First-principles data

Compound	Symmetry	System	experiment	Method	Remark	Result
WMoN2	P63/mmc	(11-20) surface, 5.7 Å film	-	PBE	-	E_surf 2.31 J/m²
TlAlPAs (11-20) surface	P3m1	thickness t = 10.3 Å	-	r2SCAN	-	ionisation energy 5.12 eV
Pd2Ni3	C2/m	(100) surface, 3.7 Å film	-	PBEsol	-	E_vac − EF 5.02 eV
Ga2AlAsSb2 (010) surface	Imm2	thickness t = 6.4 Å	-	PBE	-	⟨dNN⟩ 2.589 Å; distance between the top and bottom atomic planes of the slab 4.901 Å; minimum atomic pair distance r_min 2.499 Å
Co2AlO4	Imma	Cu substituting for Co (4-fold site), 1 in 8	-	PBEsol	doubtful: the moment doesn't fit the electron count, so bands are partly filled on this k-mesh	net magnetic moment of the simulation cell (spin only) 3.249 μB; maximum local spin moment 2.443 μB
VRuN (100) surface	I-4m2	thickness t = 10.1 Å	-	PBE	-	E_vac − EF 4.20 eV
In3AlN4	P3m1	substitutional O on the N site (O_N) (site 4 of 4), sublattice concentration 1/16	-	PBE+rVV10L	-	theoretical occupied-unoccupied gap 0.000 eV
orthorhombic barium difluoride	Pnma	-	BaF2 (Fm-3m): formation enthalpy = -286.9 kcal/mol (single crystal, 298 K)	RPBE+D3	doubtful: it includes the strain energy of another functional's geometry	E_form -3.81 eV/atom
GeSi2C2Sn (11-20) surface	P3m1	thickness t = 5.2 Å	-	PBE+D3(BJ)	-	CBM depth below vacuum 4.52 eV
MgZnO2 (11-20) surface	P3m1	thickness t = 4.9 Å	Mg0.5Zn0.5O (alloy): band gap = 4.5 eV (film)	HSE06	-	theoretical band gap 3.86 eV
NbMoS4	Cm	2D sheet, 1-layer	-	optB88-vdW	doubtful: it includes the strain energy of another functional's geometry	E_form -1.04 eV/atom
PdPt3	Pm-3m	substitutional Cd on the Pd site (Cd_Pd), 11.1% Cd doping	-	PBE	doubtful	average DOS within approximately ±0.4 eV of the Fermi level 1.450 states/eV per atom
InGaAl2N4	I-4	-	-	PBE	-	a-axis lattice constant 4.607 Å; length of lattice vector c 9.123 Å
Mg2CdZnO4	P4/mmm	-	-	HSE03	-	theoretical largest energy gap near the Fermi level 1.611 eV; theoretical occupied-unoccupied gap 1.611 eV
AgCuNiSn	F-43m	-	-	PBE	-	c44 58.76 GPa
TaW (010) surface	Cmmm	thickness t = 11.6 Å	-	EAM (force field)	-	E_surf 2.26 J/m²
wurtzite magnesium telluride	P63mc	substitutional I on the Te site (I_Te), doped at 1 in 18, biaxially strained by -0.5% in the (0001) plane	-	PBE	doubtful	net magnetic moment of the simulation cell (spin only) 0.218 μB; maximum local spin moment 0.005 μB
Ti3CN2 (10-10) surface	P-3m1	thickness t = 7.8 Å	-	LDA	-	E_vac − EF 3.82 eV
Al2GaAs3	P3m1	(11-20) surface, 8.0 Å film	-	PBE	-	CBM depth below vacuum 4.18 eV
Bi2Te2Se	R-3m	neutral Bi vacancy (V_Bi), periodic cell with 35 atoms	undoped Bi2Te2Se (R-3m): band gap = 0.29 eV (maximum of Bi2Te3-Bi2Se3 alloy series, near this composition)	LDA	-	theoretical largest energy gap near the Fermi level 0.381 eV; theoretical occupied-unoccupied gap 0.000 eV
niobium(II) oxide (NbO)	Pm-3m	(110)-oriented surface, thickness t = 6.9 Å	-	MACE-MPA-0 (machine-learned potential)	-	E_surf 2.11 J/m²
AlB2P3	P3m1	(11-20) surface, 6.8 Å film	-	HSEsol	-	theoretical band gap 1.40 eV
TiMoS4	P-6m2	neutral native S interstitial (S_i), 24-atom supercell, elemental reference states	-	LDA	doubtful: it includes the strain energy of another functional's geometry	E_form 0.98 eV
PdNb2S6	C2/m	-	-	r2SCAN+rVV10	-	average DOS within approximately ±0.2 eV of the Fermi level 0.134 states/eV per atom